DFT results

crystal; space group; system; functional; remark; result
UBi2 (uranium dibismuthide); P4/nmm, tetragonal; (100) surface plane, thickness t = 4.4 Å; GGA-PBEsol; not the ground state; work function 4.6 eV
BaSr2Ga2Si2; -; (010)-cut slab, around 12 Å in thickness, indices relative to the ordered structure's axes, outermost Ba exchanged for Na; r²SCAN; -; work function 3.3 eV
HfWN2; P-6; Mo substituting for W (3-fold site), 11.1% Mo; GGA-PBEsol; -; N(E) within ~0.4 eV of EF 0.156 states/eV per atom
ordered Mg0.25Cd0.25Zn0.5O; I-4, tetragonal; As atom occupying an O lattice site (As(O)), 1 of 16 replaced; LDA; doubtful; "net magnetic moment of the simulation cell (spin only) 0.332 Bohr magnetons; largest on-site spin moment 0.173 Bohr magnetons"
Hf2Nb2CN3; P4/mmm, tetragonal; neutral Hf-on-Nb antisite (Hf(Nb)), supercell size: 32 atoms; GAM; -; N(E) within ~0.4 eV of EF 0.397 states/eV per atom
Ba3Fe2SnO9; P4/mmm, tetragonal; neutral Ba monovacancy (V(Ba)) (site 2 of 2), 30-atom supercell, elemental reference states; GGA-PBEsol; -; formation energy E_f 8.6 eV
YSc5InN7; Cm, monoclinic; C atom occupying a N lattice site (C(N)) (site 3 of 7), 1 of 28 replaced; r2SCAN+D3(BJ)-ATM; doubtful: it includes the strain energy of another functional's geometry; substitution energy E_sub 4.0 eV
Y2ScAu2; P4/mbm; (101) surface, 11.8 Å film; r2SCAN+SOC; -; work function 3.2 eV
HfZrSe2Te2; P-3m1; neutral Te-on-Se antisite (next to 3 Hf), 48-atom cell; LDA; -; N(E) within ~0.4 eV of EF 0.247 states/eV per atom
Co5B2Si; Fmmm; neutral B-on-Si antisite, 32-atom cell; PBEsol+DMFT; -; "max. long-lived d moment (PM state) 0.420 Bohr magnetons; largest instantaneous d-shell magnetic moment 1.472 Bohr magnetons"
FeRh2Al3; P4/mmm; (110) surface, 8.3 Å film; HISS; doubtful; work function 4.9 eV
Sc2RhZn; Fm-3m, cubic; (110) surface plane, thickness t = 4.6 Å; HSE06; -; N(E) within ~0.2 eV of EF 0.794 states/eV per atom